GGA-PBEsol run on a single Ni adatom at a close-packed step of Ag(100) (remark: the same calculation in r2SCAN+rVV10 missed its lab check on barriers; the adatom is metastable, as it's lower once it enters or rearranges the surface; functionals disagree on its spin) finished: hop barrier on the terrace at the top of the step = 0.930 eV, migration barrier along the step bottom, by hopping = 0.585 eV, downhill hopping barrier across the step, from the upper edge = 1.211 eV, excess energy of the hop-down transition state over the terrace-hop transition state = 0.303 eV, step-descent barrier by exchange, from the upper step edge = 0.311 eV, excess energy of the exchange-descent transition state over the terrace-diffusion transition state = -0.596 eV
r2SCAN+rVV10 run on a single Al adatom at a close-packed step of W(110) (remark: this method missed its lab check on barriers; the slab's magnetism may be an artefact) finished: hop barrier on the terrace at the top of the step = 0.622 eV, migration barrier along the step bottom, by hopping = 0.557 eV, downhill hopping barrier across the step, from the upper edge = 0.978 eV, excess energy of the hop-down transition state over the terrace-hop transition state = 0.524 eV